Calculated properties

ferroelectric orthorhombic HfO$_2$, In at an interstitial site (In$_{\mathrm{i}}$), lowest-energy state along the hop path / HSE06 (remark: depends on the cell's size; not checked against measurements) / lowest of the three principal elastic dipole components, charge +3, Fermi level pinned to the VBM (positive = lattice dilation): 26.7 eV / median eigenvalue of P$_{ij}$ for q = +3 and E$_F$ = E$_v$ (positive = lattice expansion): 32.7 eV / highest elastic dipole principal value for the defect with charge +3, Fermi level at the top of the valence band (expansion positive): 52.1 eV
4H-SiC (space group P6$_3$mc), Co on the Si site (Co$_{\mathrm{Si}}$), most stable geometry for each charge state / HSEsol (remark: not checked against measurements) / lowest of the three principal elastic dipole components, charge -2, Fermi level pinned to the VBM (positive = lattice dilation): 4.4 eV / median eigenvalue of P$_{ij}$ for q = -2 and E$_F$ = E$_v$ (positive = lattice expansion): 4.4 eV / highest elastic dipole principal value for the defect with charge -2, Fermi level at the top of the valence band (expansion positive): 13.0 eV
InGaZnO$_4$ (space group P2/m), Rh on the Ga site (Rh$_{\mathrm{Ga}}$), cation-ordered phase, lowest-total-energy configuration at each defect charge / r2SCAN (remark: the supercell may bias an open shell's anisotropy; not checked against measurements) / lowest of the three principal elastic dipole components, charge +1, Fermi level pinned to the VBM (positive = lattice dilation): 3.1 eV / median eigenvalue of P$_{ij}$ for q = +1 and E$_F$ = E$_v$ (positive = lattice expansion): 7.0 eV / highest elastic dipole principal value for the defect with charge +1, Fermi level at the top of the valence band (expansion positive): 7.6 eV
diamond cubic Si (space group Fd$\bar{3}$m), B–Al complex (B$_{\mathrm{Si}}$–Al$_{\mathrm{Si}}$), most stable geometry for each charge state / HSE06 (remark: the pair may not be bound) / lowest of the three principal elastic dipole components, charge -2, Fermi level pinned to the VBM (positive = lattice dilation): -8.2 eV / median eigenvalue of P$_{ij}$ for q = -2 and E$_F$ = E$_v$ (positive = lattice expansion): -8.2 eV / highest elastic dipole principal value for the defect with charge -2, Fermi level at the top of the valence band (expansion positive): -7.3 eV
α-Al$_2$O$_3$ (space group R$\bar{3}$c), Cd on the Al site (Cd$_{\mathrm{Al}}$), most stable geometry for each charge state / HSE06 (remark: the supercell may bias an open shell's anisotropy; not checked against measurements) / lowest of the three principal elastic dipole components, charge +1, Fermi level pinned to the VBM (positive = lattice dilation): 14.9 eV / median eigenvalue of P$_{ij}$ for q = +1 and E$_F$ = E$_v$ (positive = lattice expansion): 14.9 eV / highest elastic dipole principal value for the defect with charge +1, Fermi level at the top of the valence band (expansion positive): 20.6 eV
wurtzite GaN, vacancy–Hf complex (V$_{\mathrm{Ga}}$–Hf$_{\mathrm{Ga}}$), lowest-energy state along the hop path / HSE06 (remark: a rival form or path lies close; not checked against measurements) / lowest of the three principal elastic dipole components, charge -2, Fermi level pinned to the VBM (positive = lattice dilation): 4.0 eV / median eigenvalue of P$_{ij}$ for q = -2 and E$_F$ = E$_v$ (positive = lattice expansion): 13.1 eV / highest elastic dipole principal value for the defect with charge -2, Fermi level at the top of the valence band (expansion positive): 14.4 eV
β-Si3N4 (space group P63/m), B on Si's site next to C on N's site, in its lowest form at each charge / r2SCAN (remark: the supercell may bias an open shell's anisotropy; not checked against measurements) / lowest of the three principal elastic dipole components, charge -1, Fermi level pinned to the VBM (positive = lattice dilation): -9.5 eV / median eigenvalue of P$_{ij}$ for q = -1 and E$_F$ = E$_v$ (positive = lattice expansion): -2.9 eV / highest elastic dipole principal value for the defect with charge -1, Fermi level at the top of the valence band (expansion positive): -1.8 eV
wurtzite AlN (space group P6$_3$mc), Al vacancy (V$_{\mathrm{Al}}$), most stable geometry for each charge state / DD-r²SCAN (remark: not checked against measurements) / lowest of the three principal elastic dipole components, charge -3, Fermi level pinned to the VBM (positive = lattice dilation): -13.1 eV / median eigenvalue of P$_{ij}$ for q = -3 and E$_F$ = E$_v$ (positive = lattice expansion): 23.3 eV / highest elastic dipole principal value for the defect with charge -3, Fermi level at the top of the valence band (expansion positive): 23.3 eV
beta-Ga2O3 (space group C2/m), F on O's site next to a vacancy of Ga, in its lowest form at each charge / r2SCAN (remark: not checked against measurements) / lowest of the three principal elastic dipole components, charge -2, Fermi level pinned to the VBM (positive = lattice dilation): -15.2 eV / median eigenvalue of P$_{ij}$ for q = -2 and E$_F$ = E$_v$ (positive = lattice expansion): 3.9 eV / highest elastic dipole principal value for the defect with charge -2, Fermi level at the top of the valence band (expansion positive): 6.4 eV
ordered Hf$_{0.5}$Zr$_{0.5}$O$_2$ (space group Pc), N on the O site (N$_{\mathrm{O}}$), ordered alloy, lowest-energy configuration for each charge state / r2SCAN (remark: not checked against measurements) / lowest of the three principal elastic dipole components, charge +1, Fermi level pinned to the VBM (positive = lattice dilation): 1.1 eV / median eigenvalue of P$_{ij}$ for q = +1 and E$_F$ = E$_v$ (positive = lattice expansion): 8.0 eV / highest elastic dipole principal value for the defect with charge +1, Fermi level at the top of the valence band (expansion positive): 11.0 eV